CdZnSi2As4 (I-4, No. 82), (100) plane strained biaxially by +2% / r2SCAN meta-GGA / strain energy Es 6.144 meV/atom / mean in-plane stress σ∥ (positive = tensile) 2.119 GPa
CdYAl4 (Immm) / DFT (PBEsol) / density of states within about 0.2 eV of the Fermi energy 0.330 states/eV per atom / GH 39.33 GPa / Young's modulus E in the Hill approximation 100.3 GPa / free-carrier plasma energy averaged over all directions 5.260 eV / direction-averaged ρλ 15.27 10⁻¹⁶ Ω m² / polycrystalline Poisson's ratio ν (Hill average) 0.276
LaZnAs (P63/mmc) / HISS / volume per atom 22.4 A^3/atom
GeSn (Pmna, No. 53) / HISS / calculated band gap Eg 0.00 eV
Hf2ZrS2Se2Te2 (C2/m) / HSE06+D3(BJ) / density of states within about 0.4 eV of the Fermi energy 0.121 states/eV per atom / mixing enthalpy with respect to C2/m Hf3S2Se2Te2 and C2/m Zr3S2Se2Te2 -7.891 meV/atom
TaRu2Al3 (P4mm, No. 99) / DFT (PBEsol) / bulk elastic modulus 193 GPa
alpha-copper indium selenide / B1WC / calculated band gap Eg 0.73 eV [measured: band gap 1.04 eV (298 K)]
Pt3Cd2Cu (P-3m1, No. 164), in the Pt3Ag2Cu lattice / HSE06 hybrid DFT / density of states within about 0.2 eV of the Fermi energy 0.407 states/eV per atom